Computed values

cubic BN, Mg–H complex (Mg_B–H_i), charge +1, spin 1/2, about Cs symmetry, nucleus: Mg with 4 N at 1.83 to 1.86 Å, part of the defect, 1.86 Å from the atom with the most spin; HSE06 (remark: probably depends on the cell's size; the isotropic part lacks core polarization); A_iso(²⁵Mg) 9.63 MHz; b(²⁵Mg) = (A∥ − a)/2 -2.97 MHz
amorphous mixed oxide of indium, gallium and zinc in the atomic proportions 3:1:1, O atom (bonded to 3 In and 1 Zn; 3.87 Å from the defect) at an O vacancy (charge 0; the missing O was bonded to 2 In and 2 Zn; nearest metals In at 1.6 Å, In at 1.8 Å, Zn at 2.3 Å, Zn at 2.5 Å and Zn at 3.2 Å); r2SCAN (remark: not checked against measurements; a learned potential made the glass; includes a lasting rearrangement of the glass; with the core hole its sign may differ); O 1s binding energy shift without final-state effects, relative to the O average in the defect-free film -0.23 eV; initial-state chemical shift of the O 1s XPS binding energy from the same atom's defect-free value -0.10 eV
the reaction COH* → CO* + H* on Si-terminated HfSi(210) (axes b < c < a); RPBE//rev-vdW-DF2 (remark: not checked against measurements); reaction energy relative to isolated adsorbed species, without coadsorbate interactions -0.73 eV
amorphous gallium zinc oxide with an atomic Ga:Zn ratio of 1:5, O atom (bonded to 4 Zn at 1.90 to 2.32 Å), quenched structure 3, no defects; r2SCAN with semicore states (remark: such values missed their lab check; a learned potential made the glass); ¹⁷O quadrupole coupling C_Q (eQV_zz/h) 2.83 MHz
Cl-passivated Ge(110), reaction SiH3(g) + Cl* → SiH3Cl(g) (abstraction by a radical) at a surface Ge atom, cell cross-section 1.36 nm² parallel to the surface; r2SCAN+rVV10 (remark: not checked against measurements; includes the strain of a crowded layer); overall reaction energy, from separated reactants to separated products -1.53 eV; E(adsorbed products) − E(separated reactants), before desorption -1.89 eV; product desorption energy 0.36 eV
amorphous gallium zinc oxide with an atomic Ga:Zn ratio of 1:2, O atom (bonded to 2 Ga and 1 Zn; 2.99 Å from the defect) at an O vacancy holding one H (charge +1; as H on metal; the missing O was bonded to 1 Ga and 3 Zn; nearest metals Ga at 1.8 Å, Zn at 2.3 Å, Zn at 2.4 Å, Zn at 2.5 Å and Zn at 3.6 Å); LAK on r2SCAN geometries (remark: such values missed their lab check; a learned potential made the glass); ¹⁷O quadrupole coupling C_Q (eQV_zz/h) 5.49 MHz
HCl* → Cl* + H* elementary step on the (110) facet of Mo3Si (Si termination, 11.8 N/nm² precoverage), 1.35 nm² of surface per periodic cell; rev-vdW-DF2 (remark: this method missed its lab check on clean surfaces' barriers; the surface itself rearranges; the layer rearranges into a lower form than its reference; an adsorbed state may be short-lived; the layer has a lower arrangement that the search missed; counts from the reactant's rearranged layer; the top may be too high, as its layer is in a higher form than the reactant's; may include a further rebuilding of the surface; the barrier may be far too high, as the top wasn't joined to the reactant; no saddle, as the path falls straight to the products); energy of the highest point on the proposed path relative to the adsorbed reactant 0.53 eV
clean Pt(111), surface Pt atom (bonded to H and 9 Pt; level with the adsorbate-free surface's top heavy atom; one of 3 alike) beside the adsorbed product of the step SiH4 → SiH3* + H*, adsorbate coverage of 0.94 per nm²; PBEsol ΔSCF on r2SCAN+rVV10 geometries (remark: its lab check passed, but had no case like this; the program warned about the relaxation's electronic state; the product may have lower forms); EB(Pt 4f7/2) (EF = 0, calibrated to one experimental line) 70.83 eV; ΔEB(Pt 4f7/2) relative to the substrate line -0.24 eV
thermal ALD of MoSi2 on Si-terminated hexagonal MoSi2(10-11) from Mo((CH3)3CN)2(N(CH3)2)2, then SiH4, then H2, doses: 10 Pa for 2 s then 100 Pa for 10 s then 100 Pa for 10 s, with 5 s purges; a mean-field microkinetic model on r2SCAN+rVV10//rev-vdW-DF2 (worse than guessing on published processes) (remark: this model missed its lab check; growth from the precursor alone may be false; the model has no sink for the precursor's carbon, so any that stays limits growth; saturation is unsure, as dense layers rebuild the surface; no growth of MoSi2, with solid Si3N4 favoured; that may be false, as this functional puts deposition too far uphill; a gap in growth may be false, as a full layer can jam in the model); net GPC (Mo, 200 °C) 0.0060 atoms/nm²; net GPC (Si, 200 °C) 0.012 atoms/nm²; net GPC (Mo, 400 °C) 0.00 atoms/nm²; net GPC (Si, 400 °C) 0.00 atoms/nm²
Hf0.75Zr0.25O2 (polar orthorhombic Pca2₁) doped with La on 12.5% of the cation sublattice and charge-balanced by vacancies on 3.12% of O sites, zero stress, one Hf21Zr7La4O62 SQS supercell, coherent switching, oxygen moving across the cation planes, Pbcm pathway; r2SCAN+rVV10 (remark: includes an atom's hop to another site); average anion displacement relative to the cations 0.756 angstrom; average effective charge carried by an anion during switching -2.02 e
bare cubic TaN(100), distorted, C atom (bonded to H and 2 C, and to Ta of the surface; C-C 1.52 Å, C-surface Ta 2.27 Å) of intact adsorbed Ru(EtCp)2, coverage 0.65 per nm²; r2SCAN ΔSCF on r2SCAN+rVV10 geometries (remark: not checked against measurements; the thin slab distorts; the surface is metastable, as it has a lower form; a lower magnetic state wasn't used; partly dissociated, with a bond stretched by over 18%; the slab is probably too thin, so it may be 0.4 eV off; a bond of the surface opens); carbon 1s core-electron binding energy plus the adsorbate-free surface's work function, relative to C bonded to H, 2 C and Ru in gas-phase bis(ethylcyclopentadienyl)ruthenium(II) (1.43, 1.43 and 2.18 Å from its heavy neighbours) -2.89 eV; initial-state part of the C 1s shift (relative to C bonded to H, 2 C and Ru in gaseous Ru(EtCp)2, 1.43, 1.43 and 2.18 Å from its heavy neighbours, after adding the adsorbate-free surface's work function) -0.78 eV; final-state (screening) part of the C 1s shift (relative to C bonded to H, 2 C and Ru in gaseous Ru(EtCp)2, 1.43, 1.43 and 2.18 Å from its heavy neighbours, after adding the adsorbate-free surface's work function) -2.11 eV
Si(100)-(2×1):H (one H per dimer atom), reaction Si-H* + Al(OMe)3 → Si-Al(OMe)2* + MeOH (ligand exchange on a hydrogen-ended surface), calculated in a cell of 1.18 square nanometers; transition-state theory on r2SCAN+rVV10 (remark: not checked against measurements; the products lie above the transition state); base-10 log of the elementary-step rate constant, in s⁻¹, from the adsorbed initial state at 100 °C 1.6; base-10 log of the elementary-step rate constant, in s⁻¹, from the adsorbed initial state at 200 °C 4.0; base-10 log of the elementary-step rate constant, in s⁻¹, from the adsorbed initial state at 300 °C 5.6; base-10 log of the elementary-step rate constant, in s⁻¹, from the adsorbed initial state at 400 °C 6.7
bare wurtzite ZnO(10-10), reaction Ta(NMe2)5 → Ta(NMe2)4* + NMe2* (dissociative adsorption), 1.34 nm² cell; rev-vdW-DF2//r2SCAN+rVV10 (remark: r2SCAN+rVV10 missed its lab check on barriers; a lower path may exist; crowded by its periodic images); ΔE‡ (from the adsorbed state) 0.46 eV; apparent barrier referenced to separated reactants -1.36 eV; activation energy of the reverse reaction 1.02 eV; energetic span of the reaction path (largest rise from any state to a later one) 0.46 eV
the reaction PtCl2(CO)2* → PtCl2(CO)* + CO* on Si-terminated PtSi(011) (axes b < a < c) precovered with 3.8 N(CH3)2 per nm², 1.58 nm² cell; r2SCAN+rVV10//rev-vdW-DF2 (remark: the same calculation in rev-vdW-DF2 missed its lab check on clean surfaces' barriers; DFT didn't follow the whole path; it binds differently on the clean surface; the clean surface's value is doubtful); ΔETS relative to the clean surface (gas-phase reference for both) 1.14 eV
Al2MgO4 spinel (Fd-3m, no. 227), Nb replacing Al (Nb_Al); r2SCAN (remark: the spin is unsure); number of unpaired electrons (q = +2) 0.0; number of unpaired electrons (q = +1) 1; number of unpaired electrons (q = 0) 2; number of unpaired electrons (q = -1) 3; Nb local moment for q = +1 (PAW sphere) 0.78 Bohr magnetons; Nb local moment for q = 0 (PAW sphere) 1.48 Bohr magnetons
alpha-Al2O3, Ag interstitial (Ag_i), net charge +2, spin state S = 1/2, defect symmetry ~Ci; DD-PBE0 on HSE06 geometries; total spin population on the Ag atoms 0.48 electrons; total spin population on the Al atoms -0.02 electrons; total spin population on the O atoms 0.53 electrons
clean Ir(111), O atom (in C5H7O2; bonded to C, and to Ir of the surface; O-C 1.26 Å, O-surface Ir 2.16 Å) of the adsorbed product of the step Cu(acac)2 → Cu(acac)* + acac*, adsorbate coverage of 0.98 per nm²; PBEsol ΔSCF on r2SCAN+rVV10 geometries (remark: not checked against measurements; the product may have lower forms); O 1s BE shift from O with 2 bonded H neighbors in H2O vapor (WF of the adsorbate-free surface added) -3.15 eV
shorted FeCAP made of (111)-oriented Pca21 Hf0.5Zr0.5O2 and Ru(0001) electrodes, 6 cation planes thick, ordered alloy, hcp Ru strained to fit the film, abrupt single-domain model, polarization counted from cubic fluorite, with Sc in place of all the outermost cations and 1/2 O removed for each outermost cation at its top interface, at the bottom electrode; PBEsol with a finer k-mesh on r2SCAN+rVV10 geometries (remark: the same calculation in r2SCAN+rVV10 missed its lab check; includes any change in the interface's bonding); ΔφBn on switching P from pointing toward the electrode to pointing away from it -0.16 eV
4H-SiC (P63mc, no. 186), S–O complex (S_C–O_i), 4H polytype, charge +1, spin 1/2, on the quasi-cubic site of C, about C1 symmetry, nucleus: C with 3 Si at 1.80 to 1.90 Å, with the most spin; HSE06 (remark: this charge is never the stable one); smallest-magnitude principal component of the carbon-13 HFC tensor 16.0 MHz; principal ¹³C hyperfine coupling constant of intermediate magnitude 16.5 MHz; largest-magnitude principal component of the carbon-13 HFC tensor 192 MHz; core polarisation term of the ¹³C isotropic HFCC -67.7 MHz
Mo-for-Cu substitution at the (211) twin boundary in θ-CuAl2, 0.74 nm² per solute atom; RPBE (remark: not checked against measurements; may depend strongly on the coverage); Rice-Wang ΔW_sep per solute, no solute migration to a better surface site after cleavage (< 0 embrittling) 0.30 eV
fluorinated monoclinic ZrO2(001), with 7.5 bridging F per nm², recoil ejection of Zr from the surface, kick along the outward normal to the Zr atom, which has 4 Zr-O and 2 Zr-F bonds to the surface and lies 1.14 Å below the highest atom, 1.07 nm² cell at 0 K, one trajectory after a recoil of 13.94 eV, the departing fragment being the kicked atoms with any ligands that hung on them, less any that have broken away; r2SCAN molecular dynamics; Δz_frag at t = 141.26 fs 3.50 angstrom; Δz_frag at t = 186.18 fs 4.01 angstrom; Δz_frag at t = 235.54 fs 4.52 angstrom
bare (101) surface of anatase TiO2, surface Ti atom (bonded to 5 O, and to S of the adsorbate; 0.8 Å below the adsorbate-free surface's top heavy atom) beside intact adsorbed thiophene, adsorbate coverage of 0.86 per nm²; PBEsol ΔSCF on r2SCAN+rVV10 geometries (remark: its lab check passed, but had no case like this; less sure, as electrons probably drifted into a level that the hole pulls down; less sure for a transition metal in a compound); ΔEB(Ti 2p3/2) relative to the substrate line -0.10 eV
cleavage of the Ta–O bond by aqueous Cl⁻ in the TaO(OH)2-OTaO(OH)2 cluster model of Ta2O5, 1 M etchant, 3 extra explicit solvent waters, competing path to the lowest found, bond from metal to incoming group forms first; LC-ωPBE-D3(BJ)/SMD//B3LYP-D4 (remark: this method missed its lab check; the metal has fewer neighbors than in many solids, so may react far more easily than its film; the metal may hold too few waters; ωB97M-V's barriers on metals are below measured ones; forms with a further bridge, which can be much lower, were left out); effective activation Gibbs energy at 25 °C (maximum rise above the lowest preceding minimum, reactants included) 68.8 kJ/mol
amorphous indium gallium oxide with an atomic In:Ga ratio of 1:5, O atom (bonded to 3 Ga; 3.18 Å from the defect) at interstitial H (charge -1; as H on metal; nearest metals Ga at 1.5 Å, Ga at 3.0 Å, Ga at 3.0 Å, Ga at 3.2 Å and Ga at 3.3 Å); LAK on r2SCAN geometries (remark: such values missed their lab check; a learned potential made the glass; usually not the lowest form at this charge); ¹⁷O quadrupole coupling C_Q (eQV_zz/h) 4.57 MHz